{"formula": "SnPbCa₂Te₄", "sg": "R-3m", "case": "temperature: 900, bands: hse06, carriers: holes, doping: 19", "xc": "r²SCAN's bands fitted to HSE06's (with spin-orbit coupling)", "band gap of the bands used, in HSE06 with spin-orbit coupling [eV]": 1.11}
{"formula": "V₃CAs (010) surface", "sg": "Cmcm", "xc": "r²SCAN", "surface energy [J/m2]": 1.67}